DFT results

NaMg2AlSeS3 in Cm (ε_biax = -2% in the (010) plane) was studied in mTASK, where its hole eff. mass (directional harmonic avg.) equals 2.199 m₀.
Na2CdBr4 in Cmmm (-2.25% uniaxial strain parallel to [001]) was studied in mTASK (remark: doubtful), where its hole eff. mass (directional harmonic avg.) equals 1.699 m₀.
lead molybdenum oxide in I4_1/a (P = 16 GPa) was studied in LDA, where its hole eff. mass (directional harmonic avg.) equals 0.834 m₀.
Within r2SCAN, AuPF6 in F-43m (remark: doubtful) is found to have a hole eff. mass (directional harmonic avg.) of 3.567 m₀.
Within PBEsol, Cs3Cu2I in P4/mmm (lattice fixed to that of Cs3Au2I) is found to have a hole eff. mass (directional harmonic avg.) of 0.190 m₀, an elastic tensor component C11 of 17.62 GPa, an elastic tensor component C12 of 3.86 GPa, an elastic tensor component C13 of 21.68 GPa and an elastic tensor component C33 of -50.86 GPa.
Ba2Mg2Sb3 in C2/m (+1% uniaxial strain parallel to [001]) was studied in PBEsol (remark: doubtful: the gap is so narrow that the bands may be inverted), where its hole eff. mass (directional harmonic avg.) equals 0.383 m₀.
CaP4 in P2_1/c was studied in vdW-DF3-opt1 (remark: doubtful: the gap is so narrow that the bands may be inverted), where its hole eff. mass (directional harmonic avg.) equals 0.543 m₀.
Within r2SCAN, cadmium monosulfide in R3m (+3% uniaxial strain parallel to [1-100]) is found to have a hole eff. mass (directional harmonic avg.) of 0.416 m₀, an energy difference ΔE with respect to the unstrained lattice of 3.336 meV per atom and a uniaxial stress (+ tensile, − compressive) of 1.517 GPa. Experimentally, unstrained CdS (wurtzite, P63mc) has a hole mass of 0.8 m_e.
Within PBEsol, SnSi3O8 in C2 is found to have a hole eff. mass (directional harmonic avg.) of 3.481 m₀.
Within MS0, PbSrSbBr in R3m is found to have a hole eff. mass (directional harmonic avg.) of 0.497 m₀ and a median optical transition energy of 3.494 eV.
KLuTe2 in R-3m was studied in r2SCAN, where its hole eff. mass (directional harmonic avg.) equals 0.333 m₀, its Hill shear modulus equals 20.58 GPa, its VRH-averaged elastic modulus E equals 50.73 GPa, its elastic tensor component C11 equals 64.69 GPa and its elastic tensor component C12 equals 16.54 GPa.
Within PBEsol, AuInGeSe2S2 in C2 (+1.6% uniaxial strain along [100]) (remark: doubtful) is found to have a hole eff. mass (directional harmonic avg.) of 1.103 m₀.
aluminium orthophosphate in P6_422 (ε_biax = +2% in the (0001) plane) was studied in r2SCAN (remark: doubtful), where its hole eff. mass (directional harmonic avg.) equals 2.857 m₀ and its energy difference ΔE with respect to the unstrained lattice equals 3.917 meV per atom.
Within PBEsol, Mg8SSe7 in P3m1 is found to have a hole eff. mass (directional harmonic avg.) of 0.688 m₀.
Within PBEsol, Pb4SSe2Te in P4mm (remark: doubtful: the gap is so narrow that the bands may be inverted) is found to have a hole eff. mass (directional harmonic avg.) of 0.160 m₀.
LiH4PCO3 in P2_1/c (+2.4% [010] uniaxial strain, lateral dimensions fixed) was studied in r2SCAN+D3(BJ)-ATM, where its hole eff. mass (directional harmonic avg.) equals 4.032 m₀, its energy difference ΔE with respect to the unstrained lattice equals 0.764 meV per atom and its uniaxial stress (+ tensile, − compressive) equals 1.152 GPa.
Within rSCAN, TeCl4 in I41/amd (remark: doubtful) is found to have a hole eff. mass (directional harmonic avg.) of 2.319 m₀.
Within r2SCAN, Ca2ZnWO6 in Fm-3m (remark: doubtful) is found to have a hole eff. mass (directional harmonic avg.) of 0.670 m₀.
Within LAK, YScCu2O2Se2 in P4mm is found to have a hole eff. mass (directional harmonic avg.) of 0.721 m₀.
Within r2SCAN+rVV10, In2GaAl2N5 in I-4m2 is found to have a hole eff. mass (directional harmonic avg.) of 0.438 m₀.
Within r2SCAN, Al2STe2 in Imm2 is found to have a hole eff. mass (directional harmonic avg.) of 0.615 m₀, a Hill shear modulus of 17.73 GPa, a VRH-averaged elastic modulus E of 43.21 GPa, a Poisson's ratio (Voigt–Reuss–Hill average) of 0.218 and a longitudinal acoustic velocity (polycrystalline average) of 3.586 km s⁻¹.
Cd5Zn2Se7 in R3m (under biaxial strain of +1.5% in the (0001) plane, other dimensions fixed) was studied in r2SCAN, where its hole eff. mass (directional harmonic avg.) equals 0.275 m₀, its energy difference ΔE with respect to the unstrained lattice equals 3.964 meV per atom and its ⟨σ_∥⟩ (tension positive) equals 1.725 GPa.
C4H10N4O2 in P-1 (P = 1 GPa) was studied in LDA (remark: doubtful: the cells may differ in a second way, such as a distortion that only some of them made, so their differences needn't come from the stated change), where its hole eff. mass (directional harmonic avg.) equals 7.804 m₀.
dilithium cyanamide in I4/mmm was studied in r2SCAN, where its hole eff. mass (directional harmonic avg.) equals 1.154 m₀.
LiHfIrSn in F-43m was studied in LDA, where its hole eff. mass (directional harmonic avg.) equals 0.633 m₀, its Hill shear modulus equals 84.23 GPa, its VRH-averaged elastic modulus E equals 216.4 GPa, its elastic tensor component C11 equals 238.2 GPa and its elastic tensor component C12 equals 132.3 GPa.
Within LDA, C2H6N4Se2 in P2_1/c (P = 3 GPa) is found to have a hole eff. mass (directional harmonic avg.) of 1.208 m₀.
C3H3BrN2O3 in P2_1/m was studied in LDA, where its hole eff. mass (directional harmonic avg.) equals 2.841 m₀.
Within HSE06+D3, C8H12O4 in P-1 (remark: doubtful) is found to have a hole eff. mass (directional harmonic avg.) of 2.341 m₀.
Within LDA, CCl3F3Si in C2/m is found to have a hole eff. mass (directional harmonic avg.) of 2.074 m₀.
Pb2ScBiO6 in R-3 (+1.5% uniaxial strain parallel to [0001]) was studied in optPBE-vdW, where its hole eff. mass (directional harmonic avg.) equals 1.680 m₀.
Within r2SCAN, C6H12Se2 in P-1 (remark: doubtful) is found to have a hole eff. mass (directional harmonic avg.) of 4.301 m₀.
HfZrMo4O16 in C2 (at 20 GPa) was studied in GLLB-SC, where its hole eff. mass (directional harmonic avg.) equals 2.939 m₀.